PET-OMat-S (machine-learned potential) gives Zn3In in Cmcm a formation energy of 0.1 eV per atom. PBEsol predicts that Mn substituting for Cu in quadruple perovskite SrFe4Cu3O12 in Im-3 (1 in 6) (remark: doubtful: differences from other cells or methods may come from unequal k-meshes, smearings or other settings) has a largest spin moment on one atom of 3.248 μB. PET-OMat-S (machine-learned potential) gives Mo3Al2C in P4132, no. 213 a formation energy of -0.2 eV per atom. PBEsol predicts that Y2Se3 in R-3c, no. 167 has a volume of 28 Å³ per atom. PBEsol predicts that Co2InAg3Cu4 in Amm2, no. 38 has a magnetic moment of 0.3 μB per atom. r²SCAN+SOC gives a neutral tantalum monovacancy (13-fold site) in Ta5Sb4 in I4/m, no. 87 (simulation box of 27 atoms) a density of states within about 0.4 eV of the Fermi level of 0.443 states/eV per atom. vdW-DF-cx gives the NiGeO3 (0001) surface in R-3, no. 148 (13.6 Å thick film) an ionization energy of 5.0 eV. r²SCAN gives a neutral interstitial argon atom in Ti10Al3Sb3 in P-62m, no. 189 (supercell size: 32 atoms, reference: pure elements) a formation energy of 4.3 eV. r²SCAN gives Ge substituting for Mn in Heusler MnCo2Si in Fm-3m (1 in 8) a substitution energy of 1.3 eV. r²SCAN predicts that ZrMn6AlSn5 in P-6m2 (remark: doubtful) has a formation energy of -0.2 eV per atom. r²SCAN gives Ta2CrMn8Al in P3m1, no. 156 (remark: doubtful) a lattice constant a of 4.880 Å and a lattice constant c of 7.765 Å. LDA predicts that a nickel substitutional on vanadium in spinel Mg2VO4 (1 out of 4) (remark: doubtful: it includes the strain energy of another functional's geometry) has a substitution energy of 5.0 eV.